Simulation summary

1. Ni2CuAl (Pmmm): GGA-PBEsol density of states within about 0.2 eV of the Fermi level 0.351 states/eV per atom, mean Fermi velocity 5.713 10⁵ m/s, shear modulus (Hill average) 73.57 GPa, Young's modulus (Hill average) 194.8 GPa, Poisson's ratio (Hill average) 0.324, longitudinal speed of sound in a polycrystal 6.061 km/s
2. Ba5Sr4Mg (P4/mmm), (101)-oriented surface, 12.9 Å thick layer: HSE (remark: doubtful) density of states within about 0.2 eV of the Fermi level 1.291 states/eV per atom
3. NbNi4Al5 (P4/mmm): GGA-PBEsol density of states within about 0.2 eV of the Fermi level 0.393 states/eV per atom, shear modulus (Hill average) 86.28 GPa, Young's modulus (Hill average) 221.2 GPa, elastic constant C11 259.7 GPa, elastic constant C12 116.0 GPa, elastic constant C13 137.2 GPa
4. Pd2Au2AgCu2 (C2/m): r2SCAN+SOC density of states within about 0.2 eV of the Fermi level 0.283 states/eV per atom
5. CoAl6Ge2 (P-62m), (10-10)-oriented surface, 17.2 Å thick layer: GGA-PBEsol density of states within about 0.2 eV of the Fermi level 0.328 states/eV per atom
6. YCoAl2 (Cmcm), (001) surface, 14.0 Å film: GGA-PBEsol density of states within about 0.2 eV of the Fermi level 0.646 states/eV per atom
7. B2 VRu, (110)-oriented surface, 8.4 Å thick layer: WC density of states within about 0.2 eV of the Fermi level 1.074 states/eV per atom
8. NbBSe (R-3m), two-dimensional (2D) nanosheet, 1 monolayer: LDA density of states within about 0.2 eV of the Fermi level 0.247 states/eV per atom
9. Zr4PtZn (C2/m), (100) surface, 10.9 Å film: r²SCAN density of states within about 0.2 eV of the Fermi level 1.090 states/eV per atom
10. Pd4AuSn (C2/m): r²SCAN density of states within about 0.2 eV of the Fermi level 0.378 states/eV per atom
11. Ta2Pt (I4/mmm), (101)-oriented surface, 13.7 Å thick layer: GGA-PBEsol density of states within about 0.2 eV of the Fermi level 0.832 states/eV per atom
12. Mg2PdSn2, (101) thin film, about 9 Å thick, orientation given in the ordered crystal's axes, with zinc in place of the outermost magnesium: HSE density of states within about 0.2 eV of the Fermi level 0.185 states/eV per atom
13. ScIrGa2 (P21/m), (001)-oriented surface, 4.8 Å thick layer: r2SCAN+SOC density of states within about 0.2 eV of the Fermi level 0.608 states/eV per atom
14. SrPdAuSn2 (P4/nmm), (100)-oriented surface, 9.3 Å thick layer: r²SCAN density of states within about 0.2 eV of the Fermi level 0.529 states/eV per atom
15. ScNb2B6 (P6/mmm), (10-10) surface, 13.9 Å film: GGA-PBEsol density of states within about 0.2 eV of the Fermi level 0.220 states/eV per atom
16. Ru3Ir (P63/mmc), (0001)-oriented surface, 8.6 Å thick layer: HISS density of states within about 0.2 eV of the Fermi level 0.678 states/eV per atom
17. V8Pt, (101) thin film, approximately 11 Å thick, {310} in cubic notation, with tantalum replacing the outermost vanadium: LDA (VWN) density of states within about 0.2 eV of the Fermi level 1.006 states/eV per atom
18. Cu2Sb2Se5 (C2/m), sheet, 2 layers: r2SCAN+D3(BJ) density of states within about 0.2 eV of the Fermi level 0.537 states/eV per atom
19. Mg6Ga2N (Fm-3m), (111) surface, 14.9 Å film: r²SCAN density of states within about 0.2 eV of the Fermi level 0.431 states/eV per atom
20. NbTi2SnS8 (C2), two-dimensional (2D) nanosheet, 3-layer: v2-sregTM density of states within about 0.2 eV of the Fermi level 0.358 states/eV per atom
21. Pd3Bi (Pmma), (100)-oriented surface, 21.1 Å thick layer: GGA-PBEsol density of states within about 0.2 eV of the Fermi level 0.494 states/eV per atom
22. ZrNbRuC (P-6m2), (11-20)-oriented surface, 4.7 Å thick layer: EV93 density of states within about 0.2 eV of the Fermi level 0.769 states/eV per atom
23. NbFeNiGa (I-4m2), (100)-oriented surface, 3.8 Å thick layer: mBEEF density of states within about 0.2 eV of the Fermi level 0.695 states/eV per atom
24. MgZrPdAg (F-43m), (110)-oriented surface, 4.6 Å thick layer: LDA density of states within about 0.2 eV of the Fermi level 1.002 states/eV per atom
25. LaScNi2Sn2 (P-3m1), (10-10)-oriented surface, 3.8 Å thick layer: GGA-PBEsol density of states within about 0.2 eV of the Fermi level 1.408 states/eV per atom
26. YB2C (Pbam), (100) surface, 10.0 Å film: r²SCAN density of states within about 0.2 eV of the Fermi level 0.193 states/eV per atom
27. Ti5RuFe4 (P4/mmm), (110)-oriented surface, 8.3 Å thick layer: r²SCAN density of states within about 0.2 eV of the Fermi level 0.753 states/eV per atom
28. Ta4WMo, (110) thin film, ≈9 Å thick, W → Cr substitution at the outermost W sites: GGA-PBEsol density of states within about 0.2 eV of the Fermi level 0.953 states/eV per atom, spin polarisation near the Fermi level -2.59 %
29. HfTiCu (P4/mmm), (101)-oriented surface, 11.7 Å thick layer: r²SCAN density of states within about 0.2 eV of the Fermi level 0.774 states/eV per atom
30. V8AlGe2 (C2/m), (110)-oriented surface, 7.9 Å thick layer: HSE density of states within about 0.2 eV of the Fermi level 0.559 states/eV per atom
31. MgPd5Ag4 (P4/mmm), (101)-oriented surface, 6.2 Å thick layer: HISS density of states within about 0.2 eV of the Fermi level 0.166 states/eV per atom
32. BaMg2Ga6 (Immm), (100)-oriented surface, 6.5 Å thick layer: GGA-PBEsol density of states within about 0.2 eV of the Fermi level 0.530 states/eV per atom